Calculated properties

MnCr2TeO8 [Cmmm, no. 65] by HSE06 (remark: not the ground state) -> density of states within about 0.4 eV of the Fermi level 0.005 states/eV per atom, largest spin moment on one atom 2.878 μB
Y2Pt6P [C2/m, no. 12], neutral v_{Pt} defect (next to 1 P), 36-atom cell, chemical potentials of the pure elements by r²SCAN -> formation energy 1.69 eV
LaScC [Pmmn, no. 59], Ba_{La} defect, 1 out of 12 by HSE06 -> substitution energy 0.89 eV
MnCoZn2 [P4mm, no. 99], neutral v_{Co} defect, 32-atom cell, chemical potentials of the pure elements by optPBE-vdW (remark: doubtful: it includes the strain energy of another functional's geometry) -> formation energy 1.38 eV